Calculated properties

Q: What does r²SCAN give for CsLuGaF7 (space group P4mm) (remark: without LO-TO splitting)?
A: The maximum zone-center phonon frequency (no LO-TO splitting) is 659 cm-1.

Experimentally, ZrO2 (monoclinic, P21/c) has a highest zone-centre phonon of 757 cm⁻¹ (highest Raman-active mode, Raman spectroscopy).
Task: estimate the r²SCAN result for ZrO2 (space group Pbcm) (remark: without LO-TO splitting).
Answer: maximum zone-center phonon frequency (no LO-TO splitting) 732 cm-1

Q: What does r2SCAN+D4 give for LiCd₂BrCl₄ (space group P3m1) (remark: without LO-TO splitting)?
A: The maximum zone-center phonon frequency (no LO-TO splitting) is 452 cm-1.

Q: What does r²SCAN give for Na₃H(OH)₂ (space group Cm) (remark: without LO-TO splitting)?
A: The maximum zone-center phonon frequency (no LO-TO splitting) is 3736 cm-1.